{"formula": "hexagonal Nb6FeP2", "sg": "P-62m", "xc": "r²SCAN", "mean Fe spin moment together with the spin it induces in its surroundings [Bohr magnetons]": 0.81}
{"formula": "Ti4VFe", "sg": "C2/m", "xc": "r²SCAN", "mean V spin moment together with the spin it induces in its surroundings [Bohr magnetons]": 1.58, "mean Fe spin moment together with the spin it induces in its surroundings [Bohr magnetons]": 1.38}
{"formula": "rhombohedral V12Co", "sg": "R-3m", "xc": "r²SCAN", "mean Co spin moment together with the spin it induces in its surroundings [Bohr magnetons]": 0.62}
{"formula": "Cu5Mn2O10", "sg": "P-1", "xc": "r²SCAN", "mean Mn spin moment together with the spin it induces in its surroundings [Bohr magnetons]": 1.73}